Calculations on interstitial oxygen in amorphous indium gallium oxide (In:Ga = 3:1) (site with a peroxide configuration at q = 0, one O bonded to two In (2.20, 2.24 Å), the other to Ga (1.89 Å) and In (2.14 Å), E_F at the CBM, referenced to ½O2) with DD-PBE0 (remark: a learned potential made the glass; not checked against measurements, and a related check on crystals missed; one site in one model) yield an energy required to form the defect in charge state 0 of 0.70 eV and an energy required to form the defect in charge state -2 of -1.06 eV.